{"compound": "the reaction SiH2I2* → SiHI2* + H* on Co/Si-terminated CoSi(100) precovered with 4.3 PF3 per nm²", "system": "1.17 nm² cell", "method": "r²SCAN+rVV10//rev-vdW-DF2", "remark": "not checked against measurements; the slab's lower magnetic state isn't used", "ΔE_rxn (species adsorbed separately) [eV]": -0.22}
{"compound": "reaction CpH* → (Cp)* + H* on Al-terminated D023-ZrAl3(110)", "method": "r²SCAN+rVV10//rev-vdW-DF2", "remark": "not checked against measurements", "ΔE_rxn (species adsorbed separately) [eV]": -0.28}